Relaxed structures from a DFT study of Cl on O's site next to Ta on Zr's site in ZrO2 (P21/c)

They can include metastable forms and reference structures, such as a clean host or a free molecule. Learned potentials proposed many of the starting structures, and made any amorphous part.

A periodic cell (ClO95TaZr47, charge +1, net moment 1 μB), relaxed in r2SCAN:
144
Lattice="-4.2817 -10.4501 -5.2588 4.2817 -10.4501 5.2588 -11.1779 5.2251 5.2588" pbc="T T T"
Zr -3.39 -10.237 -3.728
O -4.971 -9.08 -2.71
O -4.569 -11.831 -2.519
O -4.493 -6.568 -2.513
O -7.874 -9.603 -1.928
O -2.622 -14.837 -1.786
O -2.669 -9.611 -1.796
O -2.674 -4.438 -1.776
Zr -6.025 -10.608 -1.455
Zr -6.051 -5.418 -1.523
Zr -3.803 -13.29 -1.107
Zr -8.986 -8.026 -1.085
Zr -3.812 -8.037 -1.103
O -7.231 -12.146 -0.9
O -2.074 -17.458 -0.834
O -2.084 -12.205 -0.826
O -12.362 -6.985 -0.841
O -7.232 -6.978 -0.841
O -2.06 -7.011 -0.84
O -0.241 -19.647 -0.101
O -5.4 -14.377 -0.139
O -0.243 -14.411 -0.104
O -10.55 -9.186 -0.091
O -5.412 -9.171 -0.102
O -0.251 -9.195 -0.101
O -10.547 -3.955 -0.114
O -0.184 -4.029 -0.141
O -5.361 -3.926 -0.104
O -4.916 -11.688 0.114
O -10.062 -6.492 0.12
O -4.918 -6.477 0.117
O -3.089 -13.899 0.829
O -8.207 -8.721 0.787
O -3.09 -8.685 0.834
O -13.379 -3.496 0.832
O -8.226 -3.47 0.83
O -3.042 -3.415 0.847
Zr -1.169 -2.64 1.002
Zr -1.387 -18.061 1.115
Zr -6.485 -12.837 1.091
Zr -1.337 -12.842 1.108
Zr -11.648 -7.626 1.115
Zr -6.494 -7.597 1.108
Zr -1.335 -7.631 1.109
Zr -11.641 -2.403 1.093
Zr -6.494 -2.371 1.097
Cl -2.369 -0.518 1.269
Zr 0.888 -15.468 1.529
Zr -4.255 -15.441 1.523
Zr -9.41 -10.233 1.53
Zr -4.251 -10.22 1.55
Zr 0.901 -10.239 1.542
Zr 0.969 -5.078 1.532
Zr -9.41 -4.998 1.533
Zr -4.251 -4.987 1.533
Ta -4.543 0.407 1.543
O -2.494 -16.473 1.792
O -7.664 -11.309 1.789
O -2.514 -11.305 1.806
O -12.842 -6.1 1.808
O -7.677 -6.087 1.807
O -2.507 -6.066 1.782
O -7.673 -0.856 1.809
O -5.834 -14.31 2.506
O -0.672 -14.32 2.522
O -10.988 -9.111 2.528
O -5.836 -9.082 2.516
O -0.684 -9.111 2.535
O -10.996 -3.892 2.52
O -0.623 -3.949 2.499
O -5.826 -3.837 2.521
O -6 1.389 2.568
O -5.348 -16.997 2.741
O -10.484 -11.805 2.75
O -5.349 -11.785 2.741
O -10.511 -6.575 2.748
O -0.189 -6.589 2.741
O -5.346 -6.539 2.738
O -10.504 -1.366 2.732
O -5.332 -1.265 2.717
O -0.189 -11.802 2.758
O -8.66 -14.797 3.446
O -8.662 -9.578 3.446
O -3.499 -4.335 3.439
O -3.516 -14.808 3.462
O -3.522 -9.583 3.467
O 1.618 -9.64 3.522
O -8.668 -4.365 3.462
O -8.689 0.83 3.467
Zr -6.926 -15.874 3.732
Zr -6.933 -10.669 3.73
Zr -1.785 -10.667 3.725
Zr -12.086 -5.445 3.735
Zr -6.93 -5.439 3.738
Zr -1.776 -5.442 3.723
Zr -12.078 -0.261 3.696
Zr -12.054 -10.675 3.753
Zr -6.953 -0.231 3.763
Zr 0.506 -13.284 4.131
Zr -4.687 -2.802 4.14
Zr -9.801 2.402 4.119
Zr -9.851 -13.29 4.17
Zr -4.69 -13.273 4.156
Zr -9.843 -8.053 4.165
Zr -4.709 -8.045 4.159
Zr 0.463 -8.048 4.167
Zr -9.853 -2.844 4.167
O 2.344 -12.403 4.254
O -8.113 -12.196 4.44
O -2.945 -12.21 4.427
O -8.106 -6.976 4.433
O -2.977 -6.949 4.426
O -8.12 -1.764 4.451
O -6.28 -9.181 5.139
O -6.266 -3.949 5.144
O -1.204 -9.157 5.164
O -10.954 -11.726 5.385
O -5.784 -11.715 5.368
O -0.662 -11.591 5.405
O -10.942 -6.494 5.383
O -5.79 -6.481 5.366
O -0.658 -6.451 5.354
O -10.933 -1.295 5.372
O -5.785 -1.273 5.37
O -10.892 3.916 5.362
O -3.939 -3.452 6.049
O -9.109 -8.695 6.105
O -3.971 -8.674 6.091
O -9.112 -3.468 6.113
O -9.104 1.746 6.09
O 1.028 -8.531 6.158
Zr -7.367 -7.616 6.367
Zr -2.24 -7.554 6.354
Zr -7.348 -2.423 6.366
Zr -5.129 -10.226 6.775
Zr -5.134 -4.989 6.777
O -8.519 -6.047 7.039
O -8.546 -11.325 7.053
O -3.391 -6.042 7.058
O -8.5 -0.877 7.077
O -6.707 -9.111 7.765
O -6.71 -3.892 7.785
O -6.196 -6.568 7.984
Zr -7.796 -5.472 8.995

A periodic cell (ClO95TaZr47, net moment 2 μB), relaxed in r2SCAN:
144
Lattice="-4.2817 -10.4501 -5.2588 4.2817 -10.4501 5.2588 -11.1779 5.2251 5.2588" pbc="T T T"
Zr -3.397 -10.238 -3.727
O -4.967 -9.077 -2.708
O -4.567 -11.828 -2.522
O -4.494 -6.565 -2.509
O -7.872 -9.607 -1.874
O -2.624 -14.834 -1.781
O -2.665 -9.609 -1.799
O -2.679 -4.445 -1.773
Zr -6.043 -10.6 -1.456
Zr -6.052 -5.419 -1.52
Zr -3.81 -13.285 -1.108
Zr -8.985 -8.04 -1.093
Zr -3.815 -8.038 -1.103
O -7.225 -12.162 -0.901
O -2.068 -17.454 -0.837
O -2.086 -12.199 -0.829
O -12.363 -6.988 -0.838
O -7.229 -6.973 -0.838
O -2.059 -7.016 -0.84
O -0.24 -19.648 -0.103
O -5.401 -14.375 -0.138
O -0.246 -14.408 -0.1
O -10.556 -9.186 -0.072
O -5.412 -9.17 -0.099
O -0.244 -9.194 -0.11
O -10.55 -3.952 -0.118
O -0.187 -4.029 -0.136
O -5.364 -3.946 -0.105
O -4.917 -11.688 0.115
O -10.066 -6.486 0.12
O -4.911 -6.487 0.12
O -3.092 -13.891 0.826
O -8.215 -8.708 0.807
O -3.084 -8.693 0.829
O -13.382 -3.495 0.831
O -8.22 -3.475 0.821
O -3.042 -3.42 0.847
Zr -1.178 -2.63 1.004
Zr -1.402 -18.06 1.113
Zr -6.486 -12.837 1.089
Zr -1.338 -12.838 1.104
Zr -11.645 -7.625 1.114
Zr -6.496 -7.597 1.109
Zr -1.331 -7.633 1.111
Zr -11.644 -2.403 1.093
Zr -6.476 -2.344 1.092
Cl -2.368 -0.507 1.263
Zr 0.885 -15.465 1.535
Zr -4.257 -15.44 1.521
Zr -9.413 -10.23 1.53
Zr 0.906 -10.239 1.533
Zr 0.964 -5.076 1.538
Zr -9.404 -4.992 1.525
Zr -4.252 -4.99 1.529
Ta -4.543 0.378 1.534
Zr -4.251 -10.22 1.552
O -2.485 -16.453 1.787
O -7.665 -11.306 1.784
O -2.517 -11.309 1.813
O -12.843 -6.097 1.806
O -7.676 -6.084 1.808
O -2.506 -6.074 1.783
O -7.708 -0.878 1.839
O -5.835 -14.31 2.504
O -0.674 -14.309 2.524
O -10.99 -9.109 2.535
O -5.839 -9.086 2.517
O -0.674 -9.119 2.519
O -10.992 -3.892 2.513
O -5.825 -3.85 2.517
O -0.625 -3.946 2.502
O -6.02 1.407 2.602
O -5.334 -16.99 2.742
O -10.484 -11.805 2.749
O -5.353 -11.785 2.742
O -0.183 -11.795 2.734
O -10.51 -6.576 2.745
O -0.19 -6.596 2.745
O -5.347 -6.545 2.738
O -10.515 -1.368 2.737
O -5.332 -1.298 2.716
O -8.658 -14.801 3.448
O -3.499 -4.34 3.437
O -3.511 -14.795 3.457
O -8.667 -9.585 3.452
O -3.52 -9.577 3.458
O 1.632 -9.642 3.507
O -8.666 -4.363 3.46
O -8.699 0.826 3.479
Zr -6.921 -15.883 3.727
Zr -6.933 -10.67 3.731
Zr -1.772 -10.664 3.731
Zr -1.776 -5.45 3.728
Zr -12.083 -5.443 3.728
Zr -6.927 -5.438 3.735
Zr -12.087 -0.256 3.7
Zr -12.056 -10.676 3.757
Zr -6.94 -0.225 3.75
Zr 0.489 -13.266 4.135
Zr -4.691 -2.81 4.133
Zr -9.804 2.398 4.123
Zr -9.854 -13.292 4.169
Zr -4.689 -13.272 4.161
O 2.344 -12.408 4.243
Zr -9.844 -8.053 4.165
Zr 0.463 -8.069 4.181
Zr -4.704 -8.049 4.163
Zr -9.846 -2.837 4.165
O -8.114 -12.2 4.435
O -2.976 -12.172 4.443
O -8.105 -6.978 4.427
O -2.988 -6.941 4.43
O -8.12 -1.758 4.462
O -6.286 -9.181 5.138
O -1.231 -9.12 5.121
O -6.267 -3.949 5.142
O -0.638 -11.687 5.345
O -10.948 -11.722 5.384
O -5.794 -11.714 5.371
O -10.941 -6.492 5.371
O -5.792 -6.481 5.366
O -0.659 -6.443 5.354
O -10.934 -1.295 5.377
O -5.781 -1.272 5.369
O -10.887 3.917 5.358
O -9.111 -8.692 6.105
O -3.977 -8.682 6.092
O -9.108 -3.466 6.11
O -3.939 -3.455 6.052
O -9.107 1.749 6.098
O 1.031 -8.498 6.162
Zr -7.365 -7.619 6.364
Zr -2.22 -7.585 6.358
Zr -7.346 -2.418 6.364
Zr -5.131 -10.231 6.785
Zr -5.124 -4.996 6.778
O -8.549 -11.322 7.049
O -8.511 -6.047 7.029
O -3.387 -6.052 7.061
O -8.502 -0.874 7.08
O -6.713 -9.111 7.767
O -6.704 -3.893 7.783
O -6.193 -6.572 7.982
Zr -7.794 -5.477 8.992

A periodic cell (ClO95TaZr47, charge -2), relaxed in r2SCAN:
144
Lattice="-4.2817 -10.4501 -5.2588 4.2817 -10.4501 5.2588 -11.1779 5.2251 5.2588" pbc="T T T"
Zr -3.363 -10.208 -3.733
O -4.964 -9.122 -2.765
O -4.443 -11.798 -2.497
O -4.469 -6.608 -2.548
O -7.784 -9.609 -1.852
O -2.607 -14.806 -1.792
O -2.647 -9.62 -1.814
O -2.738 -4.583 -1.695
Zr -6.047 -10.679 -1.538
Zr -6.049 -5.453 -1.518
Zr -3.792 -13.296 -1.057
Zr -8.96 -8.072 -1.113
Zr -3.828 -8.063 -1.099
O -2.033 -7.073 -0.851
O -2.063 -17.433 -0.849
O -7.229 -12.185 -0.832
O -2.071 -12.189 -0.8
O -12.4 -6.962 -0.828
O -7.263 -7.007 -0.814
Ta -4.118 -3.31 -0.693
O -0.201 -19.57 -0.13
O -5.39 -14.428 -0.106
O -0.243 -14.401 -0.077
O -10.563 -9.169 -0.116
O -5.409 -9.231 -0.127
O -0.227 -9.215 -0.103
O -10.599 -3.956 -0.123
O -0.209 -3.966 -0.092
O -5.991 -4.139 0.034
O -4.912 -11.744 0.117
O -4.912 -6.627 0.101
O -10.072 -6.485 0.106
O -3.055 -13.951 0.831
O -3.059 -8.751 0.808
O -8.233 -8.726 0.819
O -13.369 -3.44 0.846
O -2.866 -3.555 0.867
O -8.386 -3.378 0.905
Zr -1.344 -18.056 1.1
Zr -6.487 -12.84 1.102
Zr -1.301 -12.825 1.131
Zr -11.637 -7.617 1.097
Zr -6.499 -7.596 1.105
Zr -1.348 -7.613 1.116
Zr -11.611 -2.376 1.123
Zr -6.498 -2.434 1.126
Zr -1.233 -2.433 1.178
Zr -4.316 -4.964 1.444
Zr -4.264 -15.46 1.53
Zr -9.408 -10.229 1.532
Zr -4.264 -10.236 1.525
Zr 0.897 -10.242 1.51
Zr -9.42 -4.997 1.537
Zr 0.92 -5.02 1.538
Zr -4.248 0.158 1.494
Zr 0.896 -15.444 1.596
O -2.489 -0.902 1.732
O -2.543 -16.566 1.785
O -2.611 -11.386 1.824
O -7.682 -11.323 1.813
O -12.821 -6.079 1.789
O -7.712 -6.081 1.815
O -2.514 -6.133 1.816
O -7.676 -0.822 1.824
O -5.876 -14.334 2.505
O -10.981 -9.096 2.527
O -5.845 -9.125 2.509
O -0.664 -9.052 2.536
O -11.007 -3.876 2.529
O -5.823 1.33 2.5
O -0.705 -14.306 2.595
O -0.272 -11.663 2.597
O -5.891 -3.875 2.625
O -0.632 -3.875 2.554
O -5.363 -17.038 2.74
O -10.492 -11.777 2.749
O -10.517 -6.582 2.736
O -5.407 -6.603 2.749
O -5.33 -1.34 2.741
O -5.368 -11.806 2.753
O -0.161 -6.538 2.756
O -10.494 -1.344 2.751
O -3.579 -14.819 3.427
O -3.502 -9.572 3.436
O -8.678 -14.812 3.459
O -8.676 -9.609 3.479
O 1.682 -9.594 3.451
O -8.705 -4.396 3.511
O -3.49 -4.321 3.452
O -8.662 0.886 3.476
Zr -6.924 -15.89 3.731
Zr -1.764 -10.727 3.699
Zr -6.911 -10.645 3.734
Zr -1.809 -5.455 3.708
Zr -12.076 -5.446 3.731
Zr -6.924 -5.442 3.74
Zr -6.919 -0.208 3.711
Zr -12.057 -10.653 3.752
Zr -12.109 -0.23 3.751
Cl 2.182 -12.485 3.942
Zr -4.7 -8.058 4.138
Zr -4.692 -2.843 4.146
Zr -4.697 -13.289 4.169
Zr -9.787 -13.217 4.17
Zr 0.458 -8.06 4.156
Zr -9.839 -8.05 4.171
Zr -9.849 -2.828 4.168
Zr -9.85 2.407 4.153
O -8.076 -12.19 4.442
O -8.086 -7.034 4.41
O -2.962 -6.976 4.441
O -8.095 -1.75 4.412
O -2.978 -12.197 4.453
O -1.101 -9.26 5.145
O -6.275 -9.156 5.147
O -6.274 -3.951 5.182
O -0.582 -11.872 5.321
O -10.901 -6.502 5.335
O -10.992 4.012 5.34
O -10.922 -11.688 5.379
O -5.796 -11.678 5.375
O -5.769 -6.482 5.364
O -0.637 -6.533 5.367
O -10.942 -1.262 5.382
O -5.783 -1.246 5.365
O -3.95 -8.693 6.082
O 1.217 -8.729 6.06
O -3.938 -3.47 6.078
O -9.139 -3.36 6.12
O -9.117 1.792 6.101
O -9.121 -8.647 6.154
Zr -7.37 -2.362 6.331
Zr -7.373 -7.585 6.366
Zr -2.204 -7.639 6.356
Zr -5.124 -10.219 6.799
Zr -5.094 -5.007 6.757
O -8.402 -5.869 6.869
O -8.511 -11.271 7.042
O -3.378 -6.09 7.049
O -8.498 -0.803 7.045
O -6.696 -9.082 7.785
O -6.657 -3.814 7.766
O -6.188 -6.531 7.986
Zr -7.662 -5.226 8.889
